Relaxed structures from a DFT study of interstitial H near the interface of HfO2 on GaN(0001)

They can include metastable forms and reference structures, such as a clean host or a free molecule. Learned potentials proposed many of the starting structures, and made any amorphous part.

A periodic cell (Ga150H9Hf72N150O146, net moment 1 μB), relaxed in HSE06:
527
Lattice="11.037 11.47 0 -11.92 11.47 0 0.3635 -0.1144 23.3649" pbc="T T T"
N -2.555 2.622 0.071
N 2.564 4.005 0.141
N -6.595 6.417 0.149
N 4.888 6.403 0.131
N -1.218 7.887 0.101
N -10.488 10.28 0.117
N 1.001 10.273 0.116
N -5.187 11.908 0.121
N 6.278 11.905 0.084
N -2.99 14.078 0.093
N -6.142 14.866 0.093
N 5.326 14.882 0.082
N -1.665 19.359 0.094
N 0.579 1.639 0.157
N -0.529 4.749 0.158
N 1.85 7.051 0.178
N 7.005 8.647 0.209
N -4.475 8.653 0.209
N -7.317 9.363 0.219
N 4.168 9.359 0.215
N 0.151 13.098 0.184
N 2.129 15.464 0.178
N -0.963 16.204 0.196
N 1.396 18.526 0.151
N -3.477 5.659 0.274
N -2.139 10.949 0.337
N 9.332 10.951 0.326
N -8.264 12.477 0.335
N 3.22 12.473 0.347
N -3.913 17.122 0.28
Ga 4.368 4.589 0.731
Ga 0.564 8.448 0.714
Ga -2.652 9.095 0.721
Ga 3.922 16.068 0.745
Ga 0.115 19.922 0.703
Ga -3.094 20.566 0.718
Ga -0.772 2.938 0.797
Ga -3.938 3.809 0.781
Ga 1.248 5.286 0.808
Ga -1.655 6.131 0.838
Ga -5.634 10.097 0.85
Ga 5.841 10.087 0.84
Ga -8.688 10.621 0.756
Ga 2.804 10.613 0.761
Ga -3.43 12.327 0.821
Ga 8.041 12.335 0.788
Ga -1.203 14.393 0.829
Ga -4.376 15.276 0.794
Ga 0.812 16.766 0.809
Ga -2.093 17.604 0.84
Ga 3.564 7.63 0.91
Ga -6.535 13.112 0.868
Ga 4.948 13.119 0.858
Ga -9.672 13.702 0.904
Ga 1.815 13.693 0.935
Ga 3.091 19.095 0.914
Ga -4.846 6.882 0.959
Ga 6.633 6.874 0.953
Ga -11.81 11.424 0.969
Ga -0.323 11.413 0.978
N 4.444 4.588 2.73
N 0.515 8.408 2.715
N -2.593 9.149 2.725
N 4.004 16.062 2.737
N 0.071 19.88 2.712
N -3.035 20.62 2.722
N -0.805 3.016 2.779
N -3.906 3.83 2.755
N 1.351 5.331 2.773
N -1.706 6.117 2.789
N -7.903 7.637 2.835
N 3.582 7.634 2.834
N -5.653 9.986 2.801
N 5.829 9.987 2.796
N -8.746 10.685 2.752
N 2.736 10.682 2.756
N -3.448 12.243 2.777
N 8.027 12.247 2.752
N -6.545 13.022 2.802
N 4.938 13.025 2.793
N -9.651 13.74 2.836
N -1.244 14.48 2.8
N -4.345 15.297 2.767
N 0.912 16.806 2.777
N -2.147 17.589 2.792
N -4.813 6.871 2.859
N 6.665 6.868 2.856
N -11.851 11.438 2.87
N -0.369 11.431 2.878
N 1.831 13.737 2.858
Ga -2.576 2.549 3.406
Ga 2.694 4.073 3.405
Ga -0.398 4.811 3.411
Ga -3.461 5.6 3.434
Ga 4.89 6.345 3.437
Ga 1.797 7.117 3.403
Ga -1.252 7.908 3.385
Ga -4.344 8.68 3.414
Ga 7.135 8.679 3.41
Ga -7.423 9.435 3.407
Ga 4.061 9.431 3.406
Ga -10.497 10.158 3.415
Ga 0.987 10.154 3.422
Ga -2.161 10.922 3.414
Ga 9.314 10.927 3.402
Ga -5.211 11.755 3.43
Ga 6.271 11.755 3.421
Ga -8.312 12.461 3.41
Ga 3.175 12.458 3.414
Ga -3.018 14.019 3.422
Ga -6.126 14.816 3.398
Ga 5.355 14.817 3.396
Ga 2.253 15.548 3.409
Ga -0.838 16.284 3.412
Ga -3.901 17.071 3.437
Ga 4.447 17.821 3.437
Ga 1.35 18.592 3.408
Ga -1.694 19.381 3.386
Ga 0.501 1.765 3.459
Ga 0.062 13.229 3.471
N 0.5 1.768 5.401
N -2.576 2.533 5.371
N 2.708 4.069 5.367
N -0.386 4.822 5.376
N -3.464 5.597 5.384
N 4.914 6.356 5.382
N 1.816 7.115 5.368
N -1.259 7.89 5.356
N -4.344 8.654 5.371
N 7.135 8.653 5.367
N -7.43 9.412 5.366
N 4.052 9.409 5.364
N 0.958 10.163 5.377
N -2.148 10.929 5.368
N 9.33 10.931 5.36
N -5.216 11.714 5.373
N 6.264 11.714 5.365
N -8.315 12.465 5.36
N 3.167 12.463 5.363
N 0.059 13.236 5.409
N -3.019 14.004 5.384
N -6.114 14.784 5.353
N 5.366 14.784 5.351
N 2.267 15.541 5.369
N -0.827 16.293 5.378
N -3.906 17.068 5.388
N 4.472 17.83 5.381
N 1.373 18.589 5.371
N -1.701 19.363 5.357
N 0.515 21.637 5.374
Ga 2.279 2.272 5.984
Ga -0.817 3.047 6.03
Ga 4.478 4.575 5.996
Ga 1.378 5.335 6.007
Ga -1.696 6.109 6.009
Ga -4.797 6.875 6.008
Ga 6.681 6.876 6.01
Ga 3.585 7.631 5.999
Ga 0.497 8.385 6.014
Ga -2.583 9.152 6.02
Ga 8.894 9.156 6.019
Ga -5.667 9.925 6
Ga 5.813 9.925 5.997
Ga -8.755 10.681 5.996
Ga 2.727 10.677 5.994
Ga -0.379 11.439 5.993
Ga 11.097 11.442 5.991
Ga -3.454 12.211 6.01
Ga 8.025 12.212 6.005
Ga -6.546 12.986 5.971
Ga 4.937 12.986 5.968
Ga 1.84 13.744 5.981
Ga -1.257 14.519 6.033
Ga -4.347 15.28 6
Ga 7.135 15.278 5.994
Ga 4.036 16.047 5.992
Ga 0.936 16.807 6.008
Ga -2.137 17.582 6.011
Ga 3.142 19.104 6
Ga 0.055 19.86 6.015
N 2.286 2.264 7.932
N 4.492 4.566 7.94
N 5.807 9.907 7.947
N -8.758 10.676 7.944
N 2.721 10.671 7.94
N -0.379 11.451 7.944
N 11.098 11.451 7.946
N -6.533 12.962 7.91
N 4.948 12.962 7.907
N 1.843 13.738 7.927
N 7.145 15.266 7.947
N 4.05 16.04 7.934
N -0.805 3.046 8.005
N 1.383 5.329 7.976
N -1.7 6.1 7.973
N -4.8 6.869 7.968
N 6.677 6.873 7.97
N 3.583 7.621 7.962
N 0.488 8.379 7.974
N -2.584 9.151 7.977
N 8.893 9.154 7.978
N -5.672 9.908 7.95
N -3.449 12.192 7.964
N 8.029 12.191 7.958
N -1.246 14.519 8.005
N -4.339 15.268 7.953
N 0.943 16.802 7.976
N -2.141 17.573 7.975
N 3.142 19.093 7.963
N 0.049 19.853 7.974
Ga 2.731 4.045 8.546
Ga -8.292 12.465 8.543
Ga 3.183 12.465 8.526
Ga -6.114 14.736 8.545
Ga 5.366 14.742 8.53
Ga 2.29 15.518 8.545
Ga 0.535 1.747 8.588
Ga -0.382 4.846 8.637
Ga -3.472 5.591 8.581
Ga 4.909 6.35 8.598
Ga 1.822 7.117 8.603
Ga -1.281 7.877 8.641
Ga -4.349 8.654 8.628
Ga 7.128 8.657 8.634
Ga -7.434 9.405 8.589
Ga 4.049 9.403 8.59
Ga 0.944 10.179 8.553
Ga -2.12 10.923 8.625
Ga 9.355 10.926 8.63
Ga -5.227 11.685 8.578
Ga 6.255 11.681 8.576
Ga 0.093 13.218 8.584
Ga -3.026 13.975 8.572
Ga 8.452 13.97 8.574
Ga -0.82 16.319 8.636
Ga -3.916 17.065 8.581
Ga 4.468 17.82 8.596
Ga 1.381 18.589 8.604
Ga -1.72 19.353 8.64
Ga 0.503 21.65 8.56
N 3.208 12.462 10.449
N 2.766 4.025 10.483
N -3.493 5.573 10.53
N -7.447 9.405 10.544
N 4.034 9.403 10.546
N 0.937 10.188 10.486
N -5.212 11.659 10.522
N 6.264 11.657 10.521
N -8.259 12.462 10.473
N 8.453 13.941 10.544
N -3.024 13.951 10.54
N -6.108 14.702 10.475
N 5.371 14.713 10.456
N 2.326 15.498 10.483
N -3.937 17.05 10.529
N 0.5 21.658 10.494
N 0.567 1.756 10.563
N 4.881 6.34 10.566
N 1.8 7.108 10.586
N -1.29 7.87 10.602
N -4.358 8.656 10.581
N 7.118 8.661 10.588
N -2.093 10.923 10.586
N 9.38 10.927 10.594
N 0.124 13.226 10.557
N -0.807 16.323 10.647
N 4.444 17.811 10.564
N 1.363 18.578 10.585
N -1.726 19.347 10.598
N -0.373 4.851 10.651
Ga -4.37 15.248 11.041
Ga 7.108 15.24 11.039
Ga 2.377 2.251 11.112
Ga -0.806 3.021 11.058
Ga 4.526 4.513 11.132
Ga 1.473 5.27 11.134
Ga -4.804 6.872 11.149
Ga 0.47 8.44 11.107
Ga -8.769 10.704 11.086
Ga 2.708 10.703 11.067
Ga -3.465 12.134 11.135
Ga 4.96 12.946 11.144
Ga 1.933 13.722 11.102
Ga -1.244 14.495 11.054
Ga 4.087 15.985 11.131
Ga 1.036 16.744 11.141
Ga 0.035 19.908 11.118
Ga 6.67 6.878 11.152
Ga 3.567 7.644 11.19
Ga -5.701 9.921 11.235
Ga -0.337 11.439 11.236
Ga 11.14 11.437 11.237
Ga 8.003 12.128 11.158
Ga -6.509 12.935 11.194
Ga 3.129 19.113 11.185
Ga -1.778 6.112 11.303
Ga -2.598 9.152 11.329
Ga 8.882 9.15 11.333
Ga 5.774 9.926 11.262
Ga -2.212 17.586 11.287
O -0.893 2.789 12.909
O 2.072 5.269 12.942
H -2.631 9.251 12.886
H 8.856 9.252 12.889
O -8.97 10.991 12.875
O 2.493 10.994 12.853
O 4.942 12.702 12.944
O -1.325 14.261 12.905
O -4.416 15.136 12.906
O 7.063 15.116 12.902
O -5.044 6.839 12.995
O 6.402 6.851 12.993
O 0.628 8.624 12.978
O -3.584 12.075 13.048
O -6.482 12.631 13.007
O -9.403 13.799 12.997
O 2.066 13.797 12.99
O -7.126 15.661 12.958
O 4.365 15.673 12.957
O 1.648 16.739 12.95
O 0.21 20.081 12.988
O -2.237 6.24 13.078
O 3.392 7.85 13.076
O -5.809 9.885 13.097
O 5.651 9.895 13.122
O -11.586 11.535 13.107
O -0.112 11.542 13.109
O 7.865 12.068 13.085
O -2.657 17.717 13.056
O 2.973 19.314 13.069
Hf 0.7 1.921 13.937
Hf 1.523 7.039 13.882
Hf 0.26 13.405 13.934
Hf -3.113 13.931 13.88
Hf 8.371 13.92 13.89
Hf 1.117 18.51 13.915
Hf -5.018 5.057 14.099
Hf 3.485 12.261 14.126
Hf -5.478 16.528 14.113
Hf -6.33 8 14.178
Hf 5.139 8.001 14.182
Hf -7.999 12.241 14.184
Hf -10.277 10.182 14.336
Hf 1.204 10.189 14.321
Hf 3.352 4.341 14.36
Hf 2.923 15.833 14.368
Hf -4.672 11.101 14.509
O 4.705 6.011 14.625
Hf 6.881 11.053 14.608
O 4.291 17.47 14.623
O -0.065 5.989 14.666
O -0.477 17.45 14.67
O -2.582 4.106 15.029
Hf -2.077 6.194 15.016
O -4.694 9.048 15.021
O 6.801 8.987 14.987
O -2.987 15.572 15.024
Hf -2.495 17.666 14.991
O 1.476 3.433 15.091
O 1.027 14.898 15.115
O -8.448 10.458 15.203
O 3.056 10.451 15.165
O -10.067 12.299 15.166
O 1.411 12.29 15.163
O -1.037 1.834 15.336
O -1.48 13.326 15.346
O 2.4 5.935 15.407
O -4.247 13.167 15.428
O -7.936 13.949 15.426
O 3.549 13.949 15.409
O 1.995 17.405 15.442
O 1.399 8.296 15.461
O 5.131 11.812 15.542
O 7.29 13.177 15.51
O 0.956 19.766 15.481
O -4.077 6.275 15.619
O -6.347 11.749 15.592
O -4.499 17.745 15.573
O -0.193 10.182 15.773
O -5.947 15.54 15.802
O 5.531 15.527 15.805
O -0.63 21.646 15.78
O 8.522 10.727 15.877
O -2.999 10.772 15.919
O -7.239 8.336 16.01
O 4.263 8.344 16.109
O -2.249 19.409 16.206
Hf 0.688 4.913 16.276
O -1.814 7.943 16.258
Hf 0.273 16.411 16.3
Hf 7.827 8.844 16.671
Hf -3.597 8.994 16.659
Hf -1.156 11.715 16.682
Hf 10.275 11.664 16.678
Hf -5.902 13.65 16.716
Hf 5.581 13.636 16.707
O -1.489 5.238 16.817
Hf 4.181 10.336 16.846
O -1.944 16.746 16.814
Hf -2.121 3.133 16.872
Hf -7.337 10.275 16.91
Hf 2.119 13.61 16.935
Hf -2.546 14.639 16.873
Hf 2.98 7.067 17.028
Hf -9.393 13.62 16.97
Hf 2.528 18.617 17.115
O 2.469 4.287 17.228
Hf 0.02 8.604 17.157
O 6.217 10.128 17.153
O 2.018 15.688 17.244
Hf -0.46 20.061 17.159
O 4.614 5.842 17.349
O -5.335 9.995 17.308
Hf -4.886 5.376 17.411
Hf -5.28 16.918 17.432
O 4.143 17.302 17.378
O -0.102 3.516 17.471
O 0.697 6.556 17.478
O -4.381 14.912 17.55
O 0.287 18.05 17.494
O 0.865 1.187 17.599
O 0.427 12.726 17.581
O 7.08 14.915 17.593
O -0.573 15.11 17.605
O 3.093 11.917 17.708
O -8.373 11.966 17.66
O 6.897 7.489 17.913
O 2.074 8.863 17.865
O 1.562 20.4 17.887
O -4.847 7.504 17.976
H -5.746 7.879 17.995
O 9.339 12.928 18.019
O -2.11 12.95 18.015
O -0.856 10.233 18.147
O -7.571 14.203 18.141
O 3.915 14.185 18.128
O -1.301 21.68 18.165
O -5.693 12.425 18.374
O 5.701 12.37 18.358
O -3.099 6.021 18.629
O -3.268 9.514 18.705
O 8.211 9.561 18.665
Hf 3.754 4.623 18.812
Hf -1.121 5.76 18.768
Hf 3.28 16.075 18.835
Hf -1.56 17.116 18.812
O -3.527 17.252 18.782
O 4.417 9.876 18.87
O -7.131 10.279 19.024
O 2.989 6.64 19.101
O -0.87 7.744 19.113
O -1.476 19.133 19.083
Hf 0.032 2.331 19.172
Hf 6.407 10.534 19.165
Hf -5.044 10.619 19.243
Hf -0.385 13.807 19.222
O -6.111 16.248 19.241
O 2.453 17.994 19.167
O 5.363 16.239 19.261
O 1.952 3.111 19.39
O 1.55 14.574 19.449
O -1.382 3.872 19.554
Hf -7.532 12.422 19.624
Hf 3.923 12.481 19.632
Hf -8.563 8.916 19.699
Hf 2.866 8.887 19.729
O -1.822 15.259 19.66
Hf -3.994 19.035 19.732
Hf -3.603 7.593 19.845
Hf -1.777 10.47 19.939
Hf 9.669 10.49 19.935
O -0.433 12.02 20.241
O -0.037 0.582 20.253
O -5.069 8.909 20.45
O 6.463 8.899 20.436
O -9.109 10.695 20.42
O 2.41 10.695 20.39
O -3.473 11.643 20.447
O 7.948 11.635 20.417
O -6.326 13.922 20.735
O 5.105 13.908 20.729
O 5.329 11.48 20.76
O 0.926 19.41 20.823
O 1.411 7.945 20.912
O -6.076 11.529 20.852
O 3.823 4.673 20.957
O -1.571 6.007 20.973
O -2.409 8.729 21.008
O 3.385 16.134 20.992
O -1.943 17.441 21.036
O -2.859 20.217 20.978
O 1.208 5.225 21.083
O -7.454 7.91 21.098
O 4.038 7.912 21.105
Hf -5.788 15.826 21.145
O 0.737 16.634 21.139
O -4.635 6.436 21.199
O -0.304 9.87 21.249
O -9.018 13.008 21.18
O 2.462 12.979 21.218
O 7.487 14.902 21.242
Hf 5.656 15.821 21.17
O -5.05 17.911 21.17
O -0.768 21.362 21.25
O 0.062 2.851 21.281
Hf -0.582 7.826 21.305
O -0.347 14.26 21.336
O -3.967 14.929 21.286
Hf -1.057 19.311 21.288
Hf 2.166 17.903 21.404
Hf 2.024 3.369 21.48
Hf 2.666 6.429 21.485
Hf -4.737 12.845 21.547
Hf 6.691 12.792 21.495
Hf 1.594 14.824 21.544
Hf -1.521 4.013 21.623
Hf -10.477 11.426 21.585
Hf 1.029 11.417 21.594
Hf -1.92 15.467 21.689
Hf -5.747 8.03 22.117
Hf 5.794 8.014 22.065
H -3.238 5.785 22.652
H -1.692 10.849 22.691
H 9.796 10.831 22.682
H -7.935 12.476 22.685
H 3.531 12.475 22.699
H -3.668 17.238 22.655
